Simulation summary

The etch step (*C)3Si(OH) + HF(g) → (*C)2SiF(OH) + *CH (HF breaking the Si-C back bond) on 4H-SiC(0001), with one OH on each top Si atom (0.98 nm² cell) was studied in r2SCAN+rVV10 (remark: this method missed its lab check on barriers; on the hexagonally stacked one of this polytype's two terraces), where its E<sub>act</sub> (adsorbed reactants → TS) equals 3.46 eV, its E(TS) − E(separated reactants) equals 2.92 eV and its activation energy of the reverse reaction equals 1.59 eV.

Within ωB97M-V without VV10//ωB97X-D3(BJ), gaseous ZrCl3(OiPr) (name: trichloro(isopropoxo)zirconium) (remark: not checked against measurements) is found to have a rotationally averaged electronic polarisability in the static limit of 18.6 Å³.

Within transition-state theory on optB88-vdW//r2SCAN+rVV10, the reaction N-[C2H6ClSi]* + HfCl4 → N-HfCl3* + [C2H6ClSi]Cl at a full inhibitor layer of dichlorodimethylsilane (bound by SiMe2Cl2 + H* → SiC2H6Cl* + HCl; 2.6 per nm²), less one molecule per cell, on amorphous Si<sub>3</sub>N<sub>4</sub> with 4.3 NH<sub>2</sub> and 4.3 NH per 100 Å² of surface (1.16 nm² cell, gas at 10 Pa) (remark: not checked against measurements; an unconfirmed saddle; its edge-sharing tetrahedra may be unusually reactive; one patch of a glass that a learned potential made; the slab has a lower form; with estimated vibrations) is found to have a log10 of the forward rate constant from the adsorbed state (s⁻¹) at 250 °C of -20.4.

Within r2SCAN on HSE06 geometries, a Cl<sub>O</sub> center in baddeleyite (zirconia) (charge 0, spin 1/2, on the O site with 3 Zr at a mean 2.09 Å, about C1 symmetry, nucleus: Zr with 7 O at 2.03 to 2.32 Å, 4.02 Å from the atom with the most spin) (remark: hardly checked against measurements for such a metal; the orbital term is left out, and may be large; the isotropic part lacks core polarization; in a test radical the isotropic part was over 25% off the all-electron value) is found to have a ⁹¹Zr anisotropic hyperfine coupling constant b (A∥ = a + 2b) of 0.94 MHz.

Within transition-state theory on r2SCAN+rVV10, the reaction MoCl5 → MoCl4* + Cl* at a full inhibitor layer of butylphosphonic acid (bound by BuPO3H2 → PC4H10O3* + ½ H2; 5.4 per nm²) on clean Cu(111) (1.48 nm² cell, gas at 10 Pa) (remark: not checked against measurements; a higher saddle may lie on the way; a lower path may exist; from a constrained structure, not a true saddle; the adsorbed precursor is ionized, so this holds only at about one per cell; the inhibitors move aside, over an unknown barrier; the top may be a constrained point on the way into the layer; with estimated vibrations) is found to have an Arrhenius activation energy of the reaction from the adsorbed state at 400 °C of 2.86 eV, a log10 of the pre-exponential factor for the reaction from the adsorbed state in s⁻¹ at 400 °C of 12.7, a log10 of the forward rate constant from the adsorbed state (s⁻¹) at 400 °C of -8.7 and a log10 of forward reaction events per site per second at 400 °C, disregarding the reverse reaction of -14.7.

Within HSE06+D3(BJ)//r2SCAN+rVV10, a single germanium adatom on the clean (100) surface of silicon with a p(2×2) buckled-dimer reconstruction (remark: not checked against measurements; probably depends on the cell's size; D3's coefficients switch near this geometry) is found to have an energy change on adsorbing an isolated atom on the surface (negative if bound) of -3.730 eV.

3R-tantalum carbosulfide (r2SCAN structure) was studied in PBEsol + Boltzmann transport with a constant relaxation time (remark: the same calculation in r2SCAN missed its lab check on Hall coefficients for a constant mean free path; without dispersion, so weakly bound layers or chains may lie too far apart; so anisotropic that a polycrystal's value can lie far from the mean), where its ordinary R<sub>H</sub> (B ∥ a, B → 0, 295 K) equals 2.58 ×10⁻¹⁰ m³/C, its 295 K low-field ordinary Hall coefficient (B along c, electrons negative, holes positive) equals -3.04 ×10⁻¹⁰ m³/C and its ordinary Hall coefficient R<sub>0</sub> in the weak-field limit at 295 K, averaged over directions (negative for electron-like carriers) equals 0.704 ×10⁻¹⁰ m³/C.

Within r2SCAN-D4//PBE0-D3(BJ), the gas-phase reaction CdH2 → Cd + H2 (remark: not checked against measurements) is found to have a ΔH<sub>rxn</sub> at 298 K of -41.4 kJ/mol.

Within B3LYP-D4/C-PCM, the reaction intermediate for Si–N bond cleavage by HF<sub>2</sub>⁻ in the SiCN cluster model Si(CH<sub>2</sub>SiH<sub>3</sub>)(OH)<sub>2</sub>-NHSiH<sub>3</sub> in aqueous solution (3 further explicit waters, etchant at 1 mol/L, associative path; at this point: adduct) is found to have a Si–N distance to the leaving group of 2.015 Å, a Si-F bond length (entering group) of 1.723 Å and an angle subtended at the central atom by the added group and the leaving group of 174 deg.

An O atom (neighbours Ga at 1.84 Å (which has 4 O), Zn at 1.99 Å (4 O), In at 2.16 Å (5 O); 2.35 Å from the defect) at an O vacancy holding one H (charge +1; as H on metal; the missing O was bonded to 1 In, 1 Ga and 2 Zn; nearest metals Zn at 2.1 Å, Ga at 2.1 Å, In at 2.1 Å, Zn at 2.3 Å and Zn at 3.3 Å) in amorphous InGaZnO<sub>4</sub> was studied in HSE06 on r2SCAN geometries (remark: such values missed their lab check; a learned potential made the glass; the sign means little, as η is near 1), where its electric quadrupole coupling constant C_Q of the O-17 nucleus equals 5.06 MHz and its quadrupolar asymmetry parameter η<sub>Q</sub> equals 0.80.

A Zn atom (bonded to 4 O; 3.38 Å from the defect) at interstitial H (charge -1; as a hydroxyl; nearest metals Ga at 2.4 Å, In at 2.7 Å, In at 2.8 Å, Ga at 3.1 Å and Zn at 3.4 Å) in In-Ga-Zn oxide (amorphous, 1:3:2 metal atomic ratio) was studied in r2SCAN (remark: such values missed their lab check; a learned potential made the glass; metals trap two of the electrons, and in HSE06 such forms are almost never as stable as charge +1), where its QCC C_Q for Zn-67 equals 40.5 MHz and its quadrupolar asymmetry parameter η<sub>Q</sub> equals 0.60.

Magnesium diffusion via vacancies in RuAl (ruthenium aluminide) in Pm-3m (on Al's site, paired with a vacancy of Al) was studied in r2SCAN (remark: not checked against measurements; a structure wasn't relaxed in its final electronic state; an upper bound; activation energies built on it missed their lab check), where its barrier to long-range 3D migration equals 3.51 eV and its highest saddle-point energy for solute jumps, relative to the most stable solute–vacancy pair equals 3.34 eV.

Within HSE06+rVV10 on r2SCAN+rVV10 geometries, single Ti atom on free-standing monolayer 1H-MoTe<sub>2</sub> with a single Mo vacancy (remark: the same calculation in r2SCAN+rVV10 missed its lab check; the top is a crossing of two electronic states) is found to have a transition-state energy for penetration relative to the free atom of -3.83 eV and an energy at the top of the pass-through path measured from the adatom state on the pristine monolayer of -2.00 eV.

An O atom (bonded to 2 In and 1 Ga; 3.02 Å from the defect) at an O vacancy (charge 0; the missing O was bonded to 3 In and 1 Ga; nearest metals In at 2.0 Å, In at 2.1 Å, In at 2.3 Å, Ga at 2.6 Å and In at 3.5 Å) in In-Ga-Zn oxide (amorphous, 5:1:3 metal atomic ratio) was studied in r2SCAN (remark: such values missed their lab check; a learned potential made the glass; it may ionize in a larger cell), where its electric quadrupole coupling constant C_Q of the O-17 nucleus equals -3.50 MHz and its quadrupolar asymmetry parameter η<sub>Q</sub> equals 0.16.

Within scalar-relativistic MP2, a pair of neutral Se and La atoms in vacuum (lowest electronic state found, relative to the separate atoms) (remark: not checked against measurements; less sure, as one determinant describes the pair poorly) is found to have an interaction potential at an internuclear distance of 0.7 Å of 920.9 eV and an interaction potential at an internuclear distance of 1.5 Å of 31.10 eV.

Within scalar-relativistic CCSD(T), an isolated pair of neutral Co and Nb atoms (lowest electronic state found, spin-unrestricted) (remark: unlike r2SCAN's) is found to have a 2M_S at R = 1.1 Å of 2.

Within scalar-relativistic r2SCAN, an isolated pair of neutral Al and Ar atoms (lowest electronic state found, positive if the Ar end is positive) is found to have a dipole moment function μ(R) at R = 0.125 Å of -1.66 D, a dipole moment function μ(R) at R = 0.15 Å of -2.31 D, a dipole moment function μ(R) at R = 0.2 Å of -1.47 D, a dipole moment function μ(R) at R = 0.25 Å of 2.51 D, a dipole moment function μ(R) at R = 0.3 Å of 0.99 D and a dipole moment function μ(R) at R = 0.35 Å of -1.22 D.

Within PBEsol (partly with r2SCAN force constants) + T-matrix and Boltzmann transport, Cr on In's site in bixbyite In2O3 in Ia-3 (C2-symmetric In site, charge +1, 2 unpaired electrons, no free-carrier scattering, 1e20 defects/cm³) (remark: the same calculation in r2SCAN missed its lab check on dopants that give free carriers; the defect's scattering is probably a little low; leaves out scattering by the defect's spin or reorientation) is found to have a mean defect-induced phonon scattering rate at 0.5 THz of 0.015 ns⁻¹, a mean defect-induced phonon scattering rate at 1 THz of 0.25 ns⁻¹, a mean defect-induced phonon scattering rate at 1.5 THz of 1.3 ns⁻¹, a mean defect-induced phonon scattering rate at 2 THz of 5.0 ns⁻¹, a mean defect-induced phonon scattering rate at 3 THz of 34 ns⁻¹ and a mean defect-induced phonon scattering rate at 4 THz of 54 ns⁻¹.

Within HSE06, H-for-O substitution in a monoclinic ZrO<sub>2</sub>(010) stack with TiN(001) electrodes on both sides and 5.5 extra O per nm² (10.0 Å from the electrode's outer plane at interface 1, in the monoclinic ZrO2, at a site bonded to 3 Zr, 9.2×10¹³ per cm²) (remark: one site in one model; not checked against measurements) is found to have an E<sub>form</sub> (E<sub>F</sub> = electrode Fermi level, μ referenced to molecular H<sub>2</sub> and O<sub>2</sub>) of 4.53 eV.

Within PBEsol ΔSCF on r2SCAN+rVV10 geometries, a Si atom (in Cl4Si2; bonded to 3 Cl and Si) of the adsorbed product of the step O-Si(SiCl3)Cl2* + H → O-Si(SiCl3)Cl* + HCl (earlier: Si2Cl6 binds at O-H and loses Cl as HCl; SiCl3 = trichlorosilyl) on α-cristobalite SiO<sub>2</sub>(101) surface with 4.9 single silanol groups per nm² (coverage 0.61 per nm²) (remark: its lab check passed, but had no case like this; the product may have lower forms) is found to have a Si 2p3/2 core ionization energy (relative to the vacuum level of the surface with no adsorbate, calibrated using one experimental peak) of 108.22 eV and a silicon 2p3/2 core-electron binding energy shift (ΔCEBE) from the same level in the substrate of -0.19 eV.

W2CoB2 in Immm ((011) top surface, current along [100], single crystal with fully diffuse surfaces) was studied in r2SCAN + a Boltzmann size-effect model (remark: not checked against measurements; its bulk resistivity comes from a calculation that missed its lab check), where its 295 K resistivity of a 5 nm-thick film equals 29.2 μΩ·cm, its 295 K resistivity of a 10 nm-thick film equals 23.5 μΩ·cm and its 295 K resistivity of a 20 nm-thick film equals 20.7 μΩ·cm.

the reaction cyclo[C(CH3)N(CH3)SiN(CH3)]* → SiN(C(CH3)(NCH3))(CH3)* on Ir(111) was studied in RPBE//rev-vdW-DF2, where its intrinsic activation energy of the surface step, from the adsorbed reactant equals 0.59 eV.

An O vacancy (charge 0; 0.5 Å into the amorphous SiO2 from the interface; nearest its centre are Si at 1.3 Å, Si at 1.4 Å and O at 2.4 Å) in a stack of SiO2 on Si(001) was studied in PBEsol on HSE06 geometries (remark: atoms' shifts narrowly missed their lab check; one small model of the interface), where its defect-induced Si 2p core-level binding-energy shift without final-state effects, for an individual atom 1.3 Å from the defect centre equals 0.02 eV, its defect-induced Si 2p core-level binding-energy shift without final-state effects, for an individual atom 1.4 Å from the defect centre equals -0.13 eV, its mean initial-state O 1s core-level shift (CLS) in binding energy due to the defect for 2 atoms at 2.4 Å from its centre equals 0.07 eV, its defect-induced O 1s core-level binding-energy shift without final-state effects, for an individual atom 2.5 Å from the defect centre equals 0.07 eV, its defect-induced O 1s core-level binding-energy shift without final-state effects, for an individual atom 2.6 Å from the defect centre equals 0.04 eV and its defect-induced Si 2p core-level binding-energy shift without final-state effects, for an individual atom 3.1 Å from the defect centre equals 0.15 eV.

The band of the O-H stretch of hydrogen-bonded OH bonded to two Sr and Ti (4 modes per cell) on hydroxylated tetragonal SrTiO3(001), SrO-ended, with 3.3 OH that bridge two Sr and 3.3 lattice OH per nm² (1.2 nm² cell) was studied in r2SCAN+rVV10 (remark: such values missed their lab check in r2SCAN+rVV10; the real surface's full reconstruction is left out), where its intensity-weighted average harmonic wavenumber equals 2787 cm⁻¹ and its harmonic frequency ω of the deuterated analog (D for H) equals 2041 cm⁻¹.